| compound | space group | case | functional | remark | result |
|---|---|---|---|---|---|
| Ru3Si | P4/mmm | - | r²SCAN | - | mean atomic volume 13.0 Å3/atom |
| ordered CuGaSe₀.₅Te₁.₅ | C2 | - | GGA-PBEsol | - | ΔHf -0.28 eV atom⁻¹ |
| Ti6PdSb2 | P-62m | - | GGA-PBEsol | - | elastic constant C33 178.4 GPa; elastic constant C44 79.56 GPa; ν (Hill average) 0.293; longitudinal sound speed in the polycrystalline material 5.717 km s⁻¹; polycrystalline transverse sound velocity 3.091 km s⁻¹; Debye temperature from elastic constants 395.2 K |
| ordered Rb₀.₅K₀.₅ZnSb | P3̄m1 | - | r²SCAN | - | average electron effective mass 0.08 mₑ |
| OsBeGe | I4mm | - | N12 | - | mean atomic volume 11.9 Å3/atom |
| SrAuBi | I41md | - | r²SCAN+D3(BJ) | - | average DOS within approximately ±0.2 eV of the Fermi level 0.343 states/eV per atom |
| MgSnN₂ (magnesium tin nitride) | I4̄2d | under uniaxial strain of +1% in the [100] direction | GGA-PBEsol | - | E_strained − E_unstrained 0.342 meV per atom; σ_uniaxial (tensile > 0) 0.878 GPa |
| VCu₂AgSe₄ | P4̄2m | - | PBEsol+U | - | mean atomic volume 23.5 Å3/atom |
| ordered MgS₀.₅Se₀.₅ | I4̄2d | (001) biaxial strain, ε = -3% | PBE0 | - | computed minimum direct band gap 4.721 eV |
| AgCuAl6 | Fm-3m | - | HSE | - | bulk modulus B 90 GPa |
| RhSrKH₆ | F4̄3m | - | PET-OMAD-S (machine-learned potential) | without LO-TO splitting | top zone-centre optical mode 1885 cm^-1 |
| MgHg2Se3 | Cmc21 | - | GGA-PBEsol | - | min. optical phonon freq. at Γ (imag. as negative) 22.37 cm^-1; Tr(κL)/3 at 300 K 0.710 W/(m·K); orientation-averaged phonon thermal conductivity at 300 K for isotopically pure material 0.712 W/(m·K) |